formula & system & method & remark & bulk-to-surface segregation energy (substitutional in NiSi to the TaN fracture face, negative when the surface is preferred) [eV] \\
\hline
C substituting for Si at the coincidence interface of Pnma NiSi(010) with Ta-terminated WC-type TaN(0001) & one solute atom per 1.42 nm², matched at 5:19 surface cells, rotated by 7.4°, TaN strained by 3.5% and -3% & DFT-r2SCAN & not checked against measurements; an idealized interface, with no sites tried inside the TaN; the host has moments that may be an artifact; the conductor would break within itself first & -3.35 \\